Relaxed structures from a DFT study of Pb on Si's site at the perfect 60° dislocation in Si (Fd-3m)

They can include metastable forms and reference structures, such as a clean host or a free molecule. Learned potentials proposed many of the starting structures, and made any amorphous part.

The defect in the dipole's cell (PbSi575), relaxed in r2SCAN:
576
Lattice="18.2425 -18.9558 -1.0481 21.6862 18.9558 0.6063 0 0 15.3992" pbc="T T T"
Si 23.819 -0.402 -0.184
Si 25.959 0.446 -0.195
Si 17.622 -2.762 -0.063
Si 19.822 -16.203 0.009
Si 22.107 -15.406 0.021
Si 20.043 -6.723 0.049
Si 22.253 -5.928 0.047
Si 15.474 -3.597 0.006
Si 22.091 -3.563 -0.037
Si 24.294 -2.741 -0.019
Si 15.503 -15.411 0.067
Si 15.645 -13.066 0.135
Si 22.268 -13.04 0.07
Si 24.541 -12.281 0.11
Si 17.849 -12.243 0.088
Si 17.89 -9.886 0.105
Si 24.58 -9.891 0.106
Si 20.099 -9.085 0.08
Si 13.497 -6.831 0.144
Si 26.81 -6.685 0.118
Si 15.638 -5.95 0.086
Si 28.846 -3.388 0.11
Si 11.298 -3.178 0.142
Si 13.538 -9.149 0.174
Si 26.832 -9.099 0.165
Si 29.049 -5.804 0.177
Si 11.339 -9.878 0.342
Si 10.893 -0.93 0.33
Pb 31.442 -2.619 0.363
Si 9.126 -6.141 0.482
Si 38.799 -0.426 0.511
Si 32.298 -0.106 0.465
Si 34.573 0.45 0.519
Si 6.912 -6.781 0.604
Si 9.143 -3.855 0.587
Si 34.976 2.773 0.732
Si 4.992 -2.746 0.755
Si 30.791 3.853 0.899
Si 33.024 6.773 0.88
Si 5.437 -0.411 0.968
Si 7.711 0.31 1.037
Si 1.148 0.411 0.973
Si 30.806 6.137 1.002
Si 8.401 2.619 1.132
Si 28.595 9.87 1.142
Si 29.056 0.905 1.151
Si 28.64 3.155 1.337
Si 10.842 3.289 1.341
Si 10.841 5.742 1.295
Si 26.438 6.817 1.338
Si 13.087 9.06 1.312
Si 26.397 9.135 1.309
Si 24.303 13.067 1.349
Si 17.678 5.907 1.432
Si 24.296 5.935 1.396
Si 13.094 6.633 1.358
Si 19.889 6.706 1.431
Si 19.837 9.069 1.4
Si 15.344 9.86 1.373
Si 22.048 9.875 1.376
Si 22.097 12.235 1.395
Si 15.394 12.256 1.37
Si 17.669 13.016 1.412
Si 24.461 15.418 1.418
Si 15.622 2.724 1.494
Si 22.31 2.746 1.542
Si 17.831 3.543 1.514
Si 24.459 3.582 1.475
Si 17.834 15.384 1.462
Si 20.12 16.186 1.474
Si 13.974 -0.457 1.673
Si 20.536 -0.415 1.725
Si 16.113 0.387 1.662
Si 22.713 0.404 1.734
Si 27.18 -0.292 1.752
Si 18.761 -15.399 1.947
Si 18.748 -3.569 1.879
Si 14.374 -2.808 1.925
Si 20.93 -2.763 1.868
Si 16.526 -16.235 1.971
Si 18.929 -13.039 2.003
Si 21.167 -12.24 1.997
Si 21.214 -9.873 2.006
Si 16.794 -9.096 2.036
Si 23.451 -9.087 2.022
Si 16.734 -6.743 2.011
Si 23.408 -6.707 1.985
Si 18.918 -5.929 1.966
Si 25.64 -5.892 2.022
Si 12.362 -3.907 2.046
Si 25.491 -3.506 1.957
Si 27.712 -2.619 2.021
Si 14.578 -12.256 2.069
Si 14.61 -9.92 2.096
Si 27.971 -9.926 2.11
Si 30.224 -6.619 2.135
Si 12.433 -6.188 2.122
Si 10.235 -9.16 2.306
Si 32.534 -5.917 2.269
Si 31.174 0.77 2.3
Si 10.228 -6.861 2.366
Si 32.736 -3.562 2.442
Si 35.03 -2.765 2.372
Si 35.517 -0.425 2.447
Si 8.125 -2.95 2.546
Si 37.784 0.381 2.46
Si 5.864 -5.961 2.552
Si 5.939 -3.635 2.648
Si 33.958 3.626 2.677
Si 10.846 -0.897 2.774
Si 31.742 2.984 2.788
Si 34.057 5.954 2.778
Si 2.193 -0.399 2.898
Si 4.48 0.405 2.936
Si 8.569 -0.669 2.958
Si 4.954 2.742 2.994
Si 29.714 6.834 2.979
Si 29.695 9.136 3.037
Si 7.3 3.463 3.059
Si 7.419 5.854 3.092
Si 27.551 6.047 3.243
Si 9.708 6.595 3.197
Si 11.962 9.901 3.219
Si 25.308 9.935 3.227
Si 12.15 2.624 3.321
Si 14.287 5.875 3.304
Si 16.522 6.687 3.343
Si 23.191 6.726 3.319
Si 16.483 9.066 3.308
Si 23.137 9.08 3.294
Si 18.722 9.855 3.325
Si 18.776 12.224 3.336
Si 25.344 12.261 3.259
Si 21.016 13.027 3.331
Si 25.559 2.796 3.418
Si 14.396 3.493 3.383
Si 21.176 3.555 3.447
Si 27.647 3.72 3.369
Si 21.008 5.914 3.362
Si 21.195 15.388 3.389
Si 23.437 16.219 3.371
Si 12.69 0.306 3.501
Si 18.993 2.745 3.461
Si 17.22 -0.424 3.629
Si 19.384 0.398 3.622
Si 23.922 -0.391 3.682
Si 26.091 0.487 3.683
Si 22.086 -3.558 3.82
Si 17.629 -2.767 3.795
Si 24.293 -2.742 3.849
Si 19.826 -16.197 3.861
Si 15.469 -15.429 3.903
Si 22.107 -15.395 3.871
Si 22.272 -13.03 3.92
Si 17.84 -12.251 3.936
Si 20.097 -9.087 3.929
Si 20.043 -6.722 3.897
Si 15.638 -5.956 3.941
Si 22.254 -5.925 3.897
Si 15.484 -3.601 3.851
Si 11.22 -2.998 3.855
Si 15.63 -13.075 3.973
Si 24.545 -12.268 3.958
Si 17.886 -9.891 3.955
Si 24.59 -9.876 3.955
Si 26.846 -9.078 4.014
Si 13.51 -6.87 4.049
Si 26.832 -6.654 3.968
Si 29.084 -5.767 4.031
Si 29.077 -3.32 3.973
Si 13.542 -9.179 4.054
Si 11.337 -9.898 4.199
Si 31.516 -2.641 4.229
Si 32.075 -0.3 4.206
Si 9.135 -6.095 4.319
Si 34.415 0.415 4.331
Si 6.922 -6.754 4.445
Si 9.136 -3.797 4.41
Si 38.818 -0.431 4.371
Si 5.018 -2.746 4.62
Si 34.926 2.741 4.565
Si 33.015 6.751 4.74
Si 1.142 0.418 4.82
Si 30.795 3.814 4.791
Si 5.538 -0.422 4.858
Si 30.797 6.107 4.874
Si 7.882 0.289 4.975
Si 8.434 2.625 4.993
Si 28.598 9.894 4.985
Si 10.847 5.745 5.149
Si 26.425 6.856 5.132
Si 26.394 9.167 5.128
Si 10.857 3.296 5.199
Si 24.297 5.941 5.239
Si 13.098 6.632 5.21
Si 13.089 9.056 5.165
Si 15.352 9.834 5.237
Si 22.049 9.875 5.227
Si 15.403 12.218 5.239
Si 22.1 12.236 5.247
Si 24.309 13.063 5.21
Si 15.611 2.723 5.341
Si 28.716 2.987 5.327
Si 24.449 3.586 5.329
Si 17.675 5.903 5.283
Si 19.888 6.702 5.284
Si 19.838 9.067 5.252
Si 17.671 13.009 5.266
Si 17.869 15.376 5.33
Si 24.477 15.417 5.281
Si 20.142 16.182 5.334
Si 22.302 2.752 5.385
Si 17.827 3.537 5.364
Si 13.842 -0.503 5.496
Si 16.008 0.376 5.496
Si 22.712 0.409 5.55
Si 20.548 -0.416 5.556
Si 18.75 -3.573 5.735
Si 20.929 -2.763 5.722
Si 27.25 -0.318 5.676
Si 16.508 -16.232 5.813
Si 18.751 -15.402 5.795
Si 21.164 -12.242 5.847
Si 23.411 -6.707 5.835
Si 18.924 -5.931 5.818
Si 12.289 -3.737 5.809
Si 25.534 -3.509 5.793
Si 14.374 -2.811 5.762
Si 18.924 -13.042 5.852
Si 14.593 -12.274 5.924
Si 21.214 -9.874 5.856
Si 16.798 -9.096 5.887
Si 23.453 -9.087 5.872
Si 16.742 -6.742 5.862
Si 12.385 -6.062 5.938
Si 25.646 -5.892 5.873
Si 27.785 -2.64 5.852
Si 14.627 -9.949 5.956
Si 27.974 -9.918 5.959
Si 30.23 -6.615 5.983
Si 10.237 -9.141 6.147
Si 32.52 -5.873 6.089
Si 32.643 -3.477 6.145
Si 10.219 -6.839 6.206
Si 34.995 -2.756 6.191
Si 31.376 0.659 6.222
Si 35.47 -0.418 6.251
Si 37.757 0.385 6.288
Si 5.882 -5.955 6.406
Si 8.188 -2.949 6.419
Si 29.096 0.885 6.403
Si 5.986 -3.626 6.51
Si 34 3.627 6.537
Si 31.814 2.942 6.639
Si 34.072 5.953 6.632
Si 2.177 -0.394 6.73
Si 4.444 0.418 6.747
Si 4.955 2.748 6.836
Si 29.702 6.862 6.823
Si 8.772 -0.726 6.915
Si 7.301 3.48 6.9
Si 7.419 5.866 6.937
Si 29.697 9.16 6.881
Si 9.709 6.604 7.045
Si 27.572 3.893 7.136
Si 27.501 6.176 7.06
Si 23.143 9.081 7.144
Si 11.964 9.905 7.069
Si 25.326 9.91 7.086
Si 25.364 12.247 7.114
Si 12.152 2.592 7.18
Si 14.393 3.481 7.236
Si 14.284 5.865 7.157
Si 21.016 5.911 7.213
Si 16.521 6.673 7.199
Si 23.2 6.728 7.169
Si 16.487 9.049 7.166
Si 18.721 9.85 7.177
Si 18.775 12.218 7.188
Si 21.014 13.022 7.182
Si 21.2 15.382 7.245
Si 23.431 16.223 7.217
Si 18.997 2.743 7.309
Si 25.56 2.793 7.255
Si 21.18 3.552 7.3
Si 17.218 -0.42 7.444
Si 12.753 0.278 7.425
Si 23.822 -0.403 7.516
Si 19.394 0.397 7.451
Si 25.962 0.442 7.505
Si 17.616 -2.762 7.637
Si 19.824 -16.201 7.708
Si 22.11 -15.402 7.721
Si 20.044 -6.724 7.748
Si 22.255 -5.927 7.746
Si 15.469 -3.598 7.706
Si 22.099 -3.562 7.663
Si 24.309 -2.741 7.682
Si 15.481 -15.432 7.766
Si 15.635 -13.081 7.834
Si 22.273 -13.034 7.77
Si 17.841 -12.251 7.787
Si 24.547 -12.271 7.81
Si 17.887 -9.891 7.805
Si 24.592 -9.876 7.806
Si 20.098 -9.087 7.78
Si 13.496 -6.832 7.844
Si 26.84 -6.649 7.818
Si 15.637 -5.95 7.785
Si 29.094 -3.306 7.835
Si 11.298 -3.178 7.842
Si 13.537 -9.15 7.874
Si 26.849 -9.076 7.865
Si 29.095 -5.759 7.882
Si 11.338 -9.878 8.042
Si 10.893 -0.93 8.03
Si 31.539 -2.632 8.05
Si 32.231 -0.32 8.146
Si 9.126 -6.139 8.181
Si 38.802 -0.426 8.211
Si 34.507 0.399 8.217
Si 6.91 -6.775 8.304
Si 9.143 -3.854 8.286
Si 34.948 2.735 8.43
Si 4.999 -2.745 8.454
Si 30.793 3.846 8.597
Si 33.023 6.773 8.58
Si 5.44 -0.41 8.668
Si 7.713 0.311 8.737
Si 1.151 0.412 8.672
Si 30.807 6.133 8.702
Si 8.402 2.62 8.832
Si 28.591 9.877 8.841
Si 29.048 0.916 8.851
Si 28.639 3.164 9.039
Si 10.843 3.289 9.04
Si 10.842 5.742 8.994
Si 26.436 6.819 9.037
Si 13.088 9.057 9.012
Si 26.396 9.137 9.008
Si 24.306 13.066 9.048
Si 17.682 5.898 9.132
Si 24.295 5.935 9.094
Si 13.095 6.631 9.058
Si 19.891 6.703 9.131
Si 19.84 9.065 9.1
Si 15.346 9.854 9.072
Si 22.05 9.873 9.076
Si 22.101 12.232 9.094
Si 15.392 12.251 9.069
Si 17.667 13.017 9.111
Si 24.471 15.417 9.117
Si 15.622 2.722 9.194
Si 22.309 2.745 9.241
Si 17.833 3.536 9.214
Si 24.458 3.582 9.173
Si 17.84 15.387 9.162
Si 20.127 16.186 9.175
Si 13.974 -0.458 9.373
Si 20.536 -0.415 9.423
Si 16.113 0.386 9.361
Si 22.713 0.403 9.431
Si 27.185 -0.294 9.453
Si 18.759 -15.399 9.644
Si 18.745 -3.57 9.575
Si 25.536 -3.499 9.638
Si 14.372 -2.808 9.626
Si 20.926 -2.763 9.56
Si 16.523 -16.237 9.668
Si 18.928 -13.039 9.701
Si 21.167 -12.239 9.695
Si 21.217 -9.871 9.704
Si 16.792 -9.098 9.735
Si 23.455 -9.082 9.72
Si 16.733 -6.745 9.71
Si 23.415 -6.703 9.682
Si 18.916 -5.93 9.664
Si 25.649 -5.885 9.718
Si 12.361 -3.907 9.746
Si 27.781 -2.61 9.694
Si 14.574 -12.261 9.767
Si 14.609 -9.924 9.794
Si 27.973 -9.923 9.808
Si 30.229 -6.622 9.831
Si 12.433 -6.188 9.822
Si 32.521 -5.884 9.941
Si 10.234 -9.159 10.005
Si 32.643 -3.493 9.96
Si 34.995 -2.762 10.045
Si 31.172 0.716 9.97
Si 10.228 -6.86 10.066
Si 35.508 -0.43 10.135
Si 8.127 -2.95 10.247
Si 37.777 0.381 10.153
Si 5.864 -5.959 10.253
Si 5.941 -3.634 10.35
Si 33.955 3.618 10.371
Si 10.847 -0.898 10.475
Si 31.75 2.944 10.464
Si 34.054 5.948 10.475
Si 2.197 -0.399 10.596
Si 4.483 0.406 10.635
Si 8.57 -0.668 10.658
Si 4.955 2.743 10.693
Si 29.709 6.842 10.671
Si 29.693 9.142 10.734
Si 7.301 3.464 10.758
Si 7.42 5.855 10.791
Si 27.549 6.05 10.942
Si 9.709 6.597 10.895
Si 11.962 9.899 10.917
Si 25.308 9.935 10.927
Si 12.15 2.623 11.021
Si 14.287 5.873 11.004
Si 16.525 6.679 11.04
Si 23.191 6.725 11.019
Si 16.488 9.055 11
Si 23.138 9.079 10.995
Si 18.724 9.852 11.023
Si 18.778 12.221 11.031
Si 25.345 12.261 10.96
Si 21.019 13.025 11.028
Si 25.558 2.797 11.115
Si 14.396 3.491 11.083
Si 21.175 3.554 11.146
Si 27.646 3.724 11.071
Si 21.008 5.912 11.063
Si 21.207 15.385 11.082
Si 23.446 16.219 11.067
Si 12.69 0.305 11.202
Si 18.994 2.743 11.161
Si 17.22 -0.425 11.329
Si 19.384 0.397 11.321
Si 23.921 -0.39 11.379
Si 26.09 0.489 11.38
Si 15.484 -3.602 11.55
Si 22.087 -3.559 11.503
Si 17.629 -2.768 11.492
Si 24.293 -2.743 11.519
Si 19.825 -16.197 11.558
Si 15.469 -15.43 11.601
Si 22.106 -15.395 11.569
Si 22.271 -13.03 11.618
Si 17.839 -12.252 11.634
Si 20.097 -9.087 11.627
Si 20.042 -6.723 11.593
Si 15.637 -5.956 11.64
Si 22.253 -5.926 11.591
Si 11.22 -2.998 11.556
Si 15.63 -13.075 11.672
Si 24.544 -12.269 11.656
Si 17.885 -9.892 11.653
Si 24.589 -9.877 11.654
Si 26.845 -9.079 11.713
Si 13.51 -6.871 11.748
Si 26.832 -6.655 11.665
Si 29.083 -5.768 11.724
Si 29.073 -3.32 11.675
Si 13.541 -9.181 11.752
Si 11.335 -9.9 11.896
Si 31.514 -2.641 11.851
Si 32.071 -0.299 11.91
Si 9.135 -6.095 12.019
Si 34.413 0.414 12.023
Si 6.921 -6.753 12.146
Si 9.136 -3.797 12.112
Si 38.817 -0.432 12.062
Si 5.018 -2.747 12.322
Si 34.926 2.74 12.261
Si 33.012 6.748 12.436
Si 1.141 0.418 12.514
Si 30.789 3.811 12.46
Si 5.538 -0.422 12.558
Si 30.793 6.104 12.557
Si 7.881 0.289 12.675
Si 8.434 2.625 12.692
Si 28.597 9.895 12.685
Si 10.847 5.745 12.848
Si 26.425 6.857 12.833
Si 26.394 9.168 12.829
Si 10.857 3.296 12.899
Si 24.297 5.941 12.939
Si 13.098 6.632 12.908
Si 13.088 9.055 12.862
Si 15.351 9.836 12.913
Si 22.049 9.875 12.927
Si 15.402 12.22 12.906
Si 22.1 12.235 12.947
Si 24.309 13.063 12.91
Si 15.612 2.723 13.041
Si 28.716 2.981 13.025
Si 24.448 3.587 13.028
Si 17.675 5.903 12.983
Si 19.888 6.702 12.984
Si 19.838 9.067 12.951
Si 17.671 13.009 12.958
Si 17.866 15.376 12.997
Si 24.477 15.417 12.982
Si 20.14 16.182 13.013
Si 22.301 2.751 13.084
Si 17.828 3.536 13.065
Si 13.843 -0.503 13.196
Si 16.009 0.375 13.196
Si 22.711 0.409 13.248
Si 20.548 -0.416 13.255
Si 18.753 -3.573 13.431
Si 20.934 -2.763 13.414
Si 27.242 -0.316 13.374
Si 16.51 -16.232 13.51
Si 18.753 -15.403 13.492
Si 21.163 -12.244 13.546
Si 23.402 -6.713 13.531
Si 18.926 -5.931 13.516
Si 12.29 -3.738 13.509
Si 25.484 -3.52 13.471
Si 14.376 -2.811 13.463
Si 27.707 -2.652 13.512
Si 18.924 -13.042 13.55
Si 14.596 -12.269 13.622
Si 21.21 -9.877 13.554
Si 16.8 -9.094 13.586
Si 23.448 -9.092 13.57
Si 16.743 -6.74 13.561
Si 12.385 -6.063 13.638
Si 25.634 -5.902 13.567
Si 14.628 -9.945 13.654
Si 27.971 -9.921 13.658
Si 30.224 -6.615 13.676
Si 32.725 -3.543 13.674
Si 10.238 -9.143 13.845
Si 32.532 -5.905 13.761
Si 10.22 -6.84 13.906
Si 35.023 -2.762 13.866
Si 35.475 -0.417 13.941
Si 31.384 0.711 13.907
Si 37.761 0.383 13.981
Si 5.881 -5.956 14.108
Si 8.187 -2.95 14.12
Si 29.101 0.877 14.105
Si 5.984 -3.627 14.212
Si 34.007 3.635 14.233
Si 31.811 2.985 14.32
Si 34.075 5.96 14.329
Si 2.172 -0.395 14.428
Si 4.441 0.417 14.446
Si 4.952 2.747 14.535
Si 29.704 6.856 14.516
Si 8.771 -0.726 14.615
Si 7.3 3.478 14.599
Si 7.417 5.864 14.636
Si 29.698 9.155 14.577
Si 9.707 6.602 14.743
Si 27.574 3.89 14.835
Si 27.502 6.173 14.76
Si 23.142 9.082 14.845
Si 11.962 9.904 14.766
Si 25.326 9.91 14.787
Si 25.362 12.247 14.815
Si 12.152 2.592 14.879
Si 14.393 3.482 14.936
Si 14.283 5.867 14.857
Si 21.016 5.912 14.913
Si 16.518 6.682 14.895
Si 23.2 6.728 14.869
Si 16.481 9.062 14.857
Si 18.719 9.853 14.875
Si 18.773 12.221 14.884
Si 21.011 13.024 14.88
Si 21.187 15.384 14.937
Si 23.422 16.223 14.914
Si 18.997 2.744 15.011
Si 25.559 2.795 14.954
Si 21.181 3.552 15
Si 17.219 -0.42 15.144
Si 12.753 0.279 15.124
Si 19.395 0.397 15.152
